With transition-state theory on PBEsol with r2SCAN+rVV10's prefactor, we obtain for Pd/Ag(111) (single adatom, B step, triangular microfacet) (remark: the same calculation in r2SCAN+rVV10 missed its lab check on barriers; only a scale, as the barrier is under 3 kT) an intralayer hop rate per path on the terrace, 25 °C of 2e+11 s⁻¹, an intralayer hop rate per path on the terrace, 100 °C of 3.1e+11 s⁻¹, an intralayer hop rate per path on the terrace, 250 °C of 5.2e+11 s⁻¹ and an intralayer hop rate per path on the terrace, 400 °C of 7e+11 s⁻¹.